Q: What does r2SCAN give for CsO (space group Immm)?
A: The theoretical bandgap is 2.1 eV.

Q: What does PBEsol give for the (001) cotunnite-type PbF$_{2}$ surface (3.8 Å film)?
A: The CBM depth below vacuum is 2.3 eV.